DFT results

We ran r2SCAN with semicore states on an O atom (bonded to 1 In, 1 Ga and 1 Zn at 1.79 to 2.21 Å) in low-density amorphous InGaZnO4 (4.75 g/cm³) (undefected host, quenched structure no. 6) (remark: such values missed their lab check; a learned potential made the glass) and found that its ¹⁷O NMR quadrupolar coupling parameter C_Q is 4.67 MHz.